Simulation summary

Task: estimate the r2SCAN+rVV10 result for AlBa$_2$SbS$_5$ (Pnma).
Answer: bulk modulus 34 GPa

Q: What does DFT (r2SCAN) give for Ba2VSi2O8 (P4bm)?
A: The bulk modulus is 90 GPa.

Task: estimate the DFT (r2SCAN) result for Hf$_2$YN$_3$ (P-3m1).
Answer: bulk modulus 241 GPa

Task: estimate the r2SCAN+U result for V$_3$SrO$_7$ (Pmmn).
Answer: bulk modulus 53 GPa